- near-interface V_O, amorphous HfO₂ on 1L WS₂, a-HfO₂, distance to interface 2: 1.6 Å, site coordination: 3 Hf, E_F = E_VBM(ML WS₂), reference: O₂ molecule: HISS (remark: one site in one model; the defect moves or rebonds away from this site; not converged with the cell's size; a lower structure may be missing; not checked against measurements) formation energy of the +2 charge state -0.70 eV
- interstitial H near the interface of SiO2 on relaxed Si0.25Ge0.75(001), 0.6 Å into the Si0.25Ge0.75 from interface 2, bonded to 2 Si at charge +1, bonded to 1 Si at charge -1, Fermi level at the VBM of Si0.25Ge0.75, against H2 molecules: r2SCAN (remark: one site in one model; its rebonding leaves an atom further out short of a bond; not checked against measurements) formation energy of the 0 charge state 1.38 eV, formation energy of the -1 charge state 1.16 eV
- CH3O adsorbed on Ru(0001) precovered with 1.3 hfac per nm², 1.59 nm² cell, hfac: hexafluoroacetylacetonate: RPBE//rev-vdW-DF2 (remark: the same calculation in rev-vdW-DF2 missed its lab check on clean surfaces) formation energy w.r.t. CH₄(g) + H₂O(g) + H₂(g) 1.02 eV
- CH₃CNCH₃ on the Al/Cu-terminated η2-CuAl(001) surface, with a the longest and b the shortest cell axis: rev-vdW-DF2 (remark: this method missed its lab check) formation energy w.r.t. CH₄(g) + NH₃(g) + H₂(g) 2.00 eV
- Rh(100) with adsorbed SiCl₃: r²SCAN+rVV10//rev-vdW-DF2 (remark: the same calculation in rev-vdW-DF2 missed its lab check; some starts fell apart, so it may be short-lived) formation energy w.r.t. HCl(g) + SiH₄(g) + H₂(g) -4.85 eV
- N vacancy near the interface of SiO₂ on the polar faces of GaN, 3.2 Å into the GaN from interface 2, the N face, (000-1), of GaN against SiO2, at a site bonded to 4 Ga, Fermi level at the VBM of GaN, against N2 molecules: HISS (remark: one site in one model; not converged with the cell's size; not checked against measurements) formation energy of the +3 charge state -1.58 eV, formation energy of the +2 charge state -0.30 eV
- O_i near the SiO₂/4H-SiC(1-100) interface, 0.0 Å into the 4H-SiC from interface 2, bonded to 1 C + 1 Si at charge +1, bonded to 2 Si at charge -2, Fermi level at the VBM of 4H-SiC, against O2 molecules: HISS (remark: one site in one model; its rebonding leaves an atom further out short of a bond; its depth differs with its charge; not checked against measurements) formation energy of the -1 charge state 2.65 eV
- interstitial oxygen in amorphous indium zinc oxide (In:Zn = 2:1), mean over 3 sites with 4 In around the defect's anion, Fermi level at the conduction band minimum, against ½O2: HSE06 (remark: a learned potential made the glass; not checked against measurements, and a related check on crystals missed) energy required to form the defect in charge state -2 -0.56 eV
- Ir(CH₂CH)(acac) on Ir(100), acac: acetylacetonate: optB88-vdW//rev-vdW-DF2 (remark: the same calculation in rev-vdW-DF2 missed its lab check) formation energy (reference phases: Ir(s), CH₄(g), H₂O(g), H₂(g)) 5.42 eV
- (O₂)_i in amorphous In–Ga–Zn–O (In:Ga:Zn = 2:1:3), at a site beside a void where it rests at charge 0 as a triplet O2 molecule, with O bonded to Zn at 2.36 Å, Zn at 2.43 Å, and O bonded to Zn at 2.20 Å, Fermi level at the conduction band minimum, against O2 gas: HSE06 (relaxed in HSE06) (remark: a learned potential made the glass; not checked against measurements, and a related check on crystals missed; without dispersion; one site in one model; includes a lasting rearrangement of the glass) energy required to form the defect in charge state -2 0.31 eV
- SiH2I adsorbed on Ni-terminated δ-Ni2Si(100) (axes b < a < c) precovered with 5.7 I per nm², 1.05 nm² cell: optB88-vdW//rev-vdW-DF2 (remark: the same calculation in rev-vdW-DF2 missed its lab check on clean surfaces; an adsorbed state may be short-lived) formation energy w.r.t. SiH₄(g) + HI(g) + H₂(g) -1.36 eV
- SiIOC(CH3)(CHC(CH3)(O)) adsorbed on Sc/Si-terminated ScSi(010) (axes c < a < b): rev-vdW-DF2 (remark: this method missed its lab check; some starts fell apart, so it may be short-lived) formation energy w.r.t. CH₄(g), H₂O(g), SiH₄(g), HI(g) and H₂(g) 0.57 eV
- atomic H adsorbed on Al-terminated Al3Ti(110) precovered with 17.1 Al per nm², 1.4 nm² cell: r²SCAN+rVV10//rev-vdW-DF2 (remark: the same calculation in rev-vdW-DF2 missed its lab check on clean surfaces) ΔE_f (vs. H₂(g)) -0.02 eV, change in adsorption energy relative to the clean surface (positive = weaker binding) 0.16 eV
- Al(CH3)2 adsorbed on Al/Sc-terminated Al3Sc(111) precovered with 2.5 (MeCp) per nm², in-plane cell area 2.03 nm²: r²SCAN+rVV10//rev-vdW-DF2 (remark: the same calculation in rev-vdW-DF2 missed its lab check on clean surfaces; the surface itself rearranges; may include a further rebuilding of the surface) formation energy, ΔE_form, using solid Al, CH₄ gas and H₂ gas as references 0.78 eV
- Zn on Hf's site near the interface of amorphous HfO2 on amorphous InGaZnO4, 2.6 Å into the amorphous HfO2 from interface 2, at a site bonded to 6 O, Fermi level at the VBM of amorphous InGaZnO4, against hcp Zn and hcp Hf: r2SCAN (remark: one site in one model; includes a wider rearrangement of the stack; not checked against measurements) formation energy of the 0 charge state 9.26 eV
- interstitial Si near the interface of HfO2/SiO2 on Si(001), 1.3 Å into the amorphous HfO2 from interface 2, the first interface of SiO2 with HfO2, bonded to 1 Hf + 3 O at charge +2, bonded to 3 O + 1 Si at charge 0, Fermi level at the VBM of Si, against Si: r2SCAN (remark: one site in one model; includes a wider rearrangement of the stack; its depth differs with its charge; not checked against measurements) formation energy of the +2 charge state 1.20 eV, formation energy of the +1 charge state 1.87 eV
- SiH₃SiH₂ adsorbed on the C₆H₆-precovered, Si-terminated C54-TiSi₂(111) surface (1.7 C₆H₆/nm²), in-plane cell area 1.82 nm²: optB88-vdW//rev-vdW-DF2 (remark: the same calculation in rev-vdW-DF2 missed its lab check on clean surfaces) formation energy relative to SiH₄(g) and H₂(g) -0.60 eV
- SiH₂I on Si-terminated Mo₃Si(110) with 14.8 F atoms per nm² preadsorbed, in-plane cell area 1.35 nm²: r²SCAN+rVV10//rev-vdW-DF2 (remark: the same calculation in rev-vdW-DF2 missed its lab check on clean surfaces; the surface itself rearranges; the layer rearranges into a lower form than its reference; the layer has a lower arrangement that the search missed; may include a further rebuilding of the surface) formation energy w.r.t. SiH₄(g) + HI(g) + H₂(g) -0.78 eV
- vacant O site in amorphous In–Mg–Zn oxide (In:Mg:Zn = 3:1:2), mean across sites, E_F at CBM, reservoir ½O₂: HSE06 (remark: a learned potential made the glass; not checked against measurements) energy required to form the defect in charge state +2 2.42 eV
- C_i near the Al₂O₃/4H-SiC(0001) interface, 4.4 Å into the amorphous Al2O3 from interface 2, the C face, (000-1), of 4H-SiC against Al2O3, bonded to 1 Al + 2 O at charge +2, bonded to 3 Al + 1 O at charge -2, Fermi level at the VBM of 4H-SiC, against graphite: HISS (remark: one site in one model; includes a wider rearrangement of the stack; not converged with the cell's size; not checked against measurements) formation energy of the +1 charge state 2.89 eV
- adsorbed cyclo[C(CHCH₂)CHCHCHCH] on the Al-terminated Ni₂Al₃(10-11) surface: optB88-vdW//rev-vdW-DF2 (remark: the same calculation in rev-vdW-DF2 missed its lab check) formation energy relative to CH₄(g) and H₂(g) 5.61 eV
- near-interface interstitial H atom in the Al₂O₃-on-In₀.₅Ga₀.₅As(110) stack, 0.3 Å into the amorphous Al2O3 from interface 2, the lower (110) face of In0.5Ga0.5As against Al2O3, bonded to 1 As at charge +1, bonded to 1 As at charge -1, Fermi level at the VBM of In0.5Ga0.5As, against H2 molecules: HSE06 (remark: one site in one model; includes a wider rearrangement of the stack; not checked against measurements) formation energy of the -1 charge state 1.14 eV
- H adsorbed as a single atom on CoAl(110) with Al/Co termination and 6.6 AlCl units per nm² preadsorbed, in-plane cell area 0.91 nm²: r²SCAN+rVV10//rev-vdW-DF2 (remark: the same calculation in rev-vdW-DF2 missed its lab check on clean surfaces; the slab's lower magnetic state isn't used) ΔE_f (vs. H₂(g)) -0.72 eV, change in adsorption energy relative to the clean surface (positive = weaker binding) 0.13 eV
- CHCHCHCHCCC on O/Mo(110) at an O precoverage of 10.7 atoms/nm², in-plane cell area 1.12 nm²: rev-vdW-DF2 (remark: this method missed its lab check on clean surfaces; the layer rearranges into a higher form than its reference, and a lower one may exist; the layer has a lower arrangement that the search missed) formation energy relative to CH₄(g) and H₂(g) 8.71 eV, change in adsorption energy relative to the clean surface (positive = weaker binding) 3.07 eV